Calculated properties

crystal; space group; case; theory; remark; result
AgC2O2; P21/c; -; mBEEF; doubtful: it includes the strain energy of another functional's geometry; formation energy per atom -0.50 eV atom⁻¹
MnCd₆; #63; -; r²SCAN; -; calculated band gap 0.00 eV
Zr₆C₅; #12; (110) facet, 9.5 Å film; PET-MAD-S 1.6 (machine-learned potential); -; surface energy σ 2.60 J m-2
HfTi₂Rh₄In; #12; -; r²SCAN; doubtful: the cell and its end members may not have kept one structure; energy of mixing ΔE_mix (reference states: Hf₃Rh₄In and Ti₃Rh₄In, both in space group R3̄m) 21.87 meV atom⁻¹
FeCoAl2; Pmma; Sn substituting for Al (next to 2 Co and 6 Fe), 1 in 16; vdW-DF2; doubtful: the result may owe much to the strain of another method's geometry; "total spin magnetic moment of the cell 2.451 μ_B; largest local spin magnetic moment μ_spin 1.123 μ_B"
Mn₃Rh; #221; -; HSE06; -; calculated band gap 0.00 eV
Heusler TiNi₂Sn; -; hafnium atom occupying a titanium lattice site (HfTi), 1 in 8; optPBE-vdW; -; substitutional energy -0.15 eV
Ni4GeSi; P4mm; Fe substituting for Ni (12-fold site), 1 in 16; HSE03; -; DOS near E_F (about ±0.4 eV) 0.257 states/eV per atom
Co2NiCu2; R-3m; (10-11) surface, 4.3 Å film; r²SCAN; -; "mean nearest-neighbor separation 2.399 Å; slab thickness between the outermost nuclei 3.353 Å; minimum atomic pair distance r_min 2.365 Å"
Ni₆In₂SnSb; #187; (112̄0) facet, 8.3 Å film; HSE06; -; calculated band gap 0.00 eV
Mo2SSe2Te; R3m; Sb substituting for Se (site 2 of 2), 1 in 8; HSE06; -; "calculated largest E_g near the Fermi energy 0.336 eV; calculated HOMO-LUMO gap 0.000 eV"
ThNa2K2O4; C2/m, #12; Rb-on-K substitution, on 1 of 6 sublattice sites; PBEsol; -; "calculated largest E_g near the Fermi energy 2.033 eV; calculated HOMO-LUMO gap 2.033 eV"
CeRuSn; C2/m; (001) surface, 14.4 Å film; HSE06; -; DOS near E_F (about ±0.2 eV) 0.386 states/eV per atom
Ta₃W₅; #229; vanadium atom occupying a tantalum lattice site, 1 in 12; PBEsol; -; substitutional energy 0.24 eV
SrI₄; #2; neutral missing iodine atom (VI) (next to 1 I and 3 Sr), 30-atom cell; sX-LDA; -; "calculated largest E_g near the Fermi energy 1.328 eV; calculated HOMO-LUMO gap 1.328 eV; total spin magnetic moment of the cell 1 μ_B; largest local spin magnetic moment μ_spin 0.424 μ_B"
TaNbP2; Pc; neutral Nb vacancy (site 2 of 2), 32-atom cell, from the pure elements; BEEF-vdW; doubtful: it includes the strain energy of another functional's geometry; E_form 4.55 eV